{"compound": "KBr(100)/TmN(100) interface, lattice match 2", "method": "r2SCAN+rVV10", "W_sep [J/m²]": 0.321, "closest atomic contact across the interface [Å]": 3.37, "interfacial dipole [eV]": -0.505}
{"compound": "I41/a CaWO4(101) on C2/m In2Ge2O7(010)", "method": "r2SCAN+rVV10", "W_sep [J/m²]": 1.01, "closest atomic contact across the interface [Å]": 2.04, "interfacial dipole [eV]": -0.0372}
{"compound": "Fm-3m Li2S(110) on Cc Ga2Se3(010)", "method": "r2SCAN+rVV10", "W_sep [J/m²]": 1.02, "closest atomic contact across the interface [Å]": 2.31, "interfacial dipole [eV]": -0.751}
{"compound": "P21/c TaON(100) on P63mc CdSe(11-20)", "method": "r2SCAN+rVV10", "W_sep [J/m²]": 0.812, "closest atomic contact across the interface [Å]": 2.25, "interfacial dipole [eV]": 0.374}
{"compound": "Fm-3m KCl(100) on Fm-3m CsF(100)", "method": "r2SCAN+rVV10", "W_sep [J/m²]": 0.354, "closest atomic contact across the interface [Å]": 2.85, "interfacial dipole [eV]": 1.80}
{"compound": "bilayer BiSe2", "method": "r2SCAN+rVV10", "remark": "this method failed a lab check: work of separation", "work of separation W_sep [J/m²]": 0.344}
{"compound": "Li2Te(110)/Na2Te(110) interface, lattice match 3", "method": "r2SCAN+rVV10", "W_sep [J/m²]": 0.324, "closest atomic contact across the interface [Å]": 2.82, "interfacial dipole [eV]": 0.219}
{"compound": "P63/mmc AuSn(10-10) on Fm-3m NaCl(100)", "method": "r2SCAN+rVV10", "remark": "this method failed a lab check: work of separation", "W_sep [J/m²]": 0.222}
{"compound": "tetragonal ZrO2(100)/Ge(111) interface, lattice match 2", "method": "r2SCAN+rVV10", "W_sep [J/m²]": 1.02, "closest atomic contact across the interface [Å]": 1.83, "interfacial dipole [eV]": -2.09}
{"compound": "P63/mmc Co(0001) on P4/nmm PbBrF(001)", "method": "r2SCAN+rVV10", "remark": "this method failed a lab check: work of separation", "W_sep [J/m²]": 0.604}
{"compound": "YP(100)/PbS(100) interface", "method": "r2SCAN+rVV10", "remark": "this method failed a lab check: work of separation", "W_sep [J/m²]": 1.42}
{"compound": "PdCoO2(01-12)/TbHg(100) interface", "method": "r2SCAN+rVV10", "W_sep [J/m²]": 3.95, "closest atomic contact across the interface [Å]": 2.09, "contact potential difference Φ(PdCoO2) − Φ(TbHg) [eV]": 1.71}